First-principles data

- rhombohedral NiTiO$_{3}$ (0001) covered by TaN (11$\bar{2}$0) (P$\bar{6}$m2): r2SCAN+rVV10 d$_{min}$ (film–substrate) 2.05 angstrom
- orthorhombic YFeO$_{3}$ (100) covered by cubic AuZn (110): r2SCAN+rVV10 d$_{min}$ (film–substrate) 1.94 angstrom, interfacial dipole shift 0.768 eV
- HfO$_{2}$ (100) (Pca2$_{1}$) covered by hexagonal HfB$_{2}$ (11$\bar{2}$0): r2SCAN+rVV10 d$_{min}$ (film–substrate) 2.00 angstrom, interfacial dipole shift -0.498 eV
- trigonal La$_{2}$O$_{2}$S (0001) covered by cubic Au (100): r2SCAN+rVV10 d$_{min}$ (film–substrate) 2.32 angstrom, interfacial dipole shift 1.39 eV
- cubic GaAs (110) covered by tetragonal FePt (001): r2SCAN+rVV10 d$_{min}$ (film–substrate) 2.40 angstrom, interfacial dipole shift -0.0125 eV
- P-3m1 TiSe2(0001) on P63/mmc MoSe2(0001): r2SCAN+rVV10 d$_{min}$ (film–substrate) 3.47 angstrom, interfacial dipole shift 0.241 eV
- monoclinic ZrS$_{3}$ (001) covered by cubic Ag (110): r2SCAN+rVV10 d$_{min}$ (film–substrate) 2.58 angstrom, interfacial dipole shift -0.714 eV
- R-3m PtCoO2(0001) on P3221 SiO2(10-11), fit 2: r2SCAN+rVV10 d$_{min}$ (film–substrate) 1.98 angstrom